compound; case; method; result
solid Sn(C9H16NS2)2(C4H9)2 (C9H16NS2 has SMILES CCN(C(=S)[S-])C1CCCCC1, C4H9 has SMILES [CH2-]CCC); molecular crystal, space group P-1, 2 formula units per primitive cell, an ordered model of a disordered crystal; rev-vdW-DF2; "mean Sn-S bond length 2.591 angstrom; mean Sn-C bond length 2.170 angstrom; shortest intermolecular S···H distance 2.77 angstrom; min. intermol. H-H dist. 2.18 angstrom; shortest intermolecular C···H distance 2.76 angstrom"
solid Sn(C6H10NS2)2(C4H9)2 (C6H10NS2 has SMILES S=C([S-])N1CCCCC1, C4H9 has SMILES [CH2-]CCC); molecular crystal, SG C2/c, 2 f.u./primitive cell; rev-vdW-DF2; "mean Sn-S bond length 2.582 angstrom; mean Sn-C bond length 2.176 angstrom; shortest intermolecular S···H distance 2.71 angstrom; shortest intermolecular C···H distance 2.73 angstrom; min. intermol. N-N dist. 3.20 angstrom"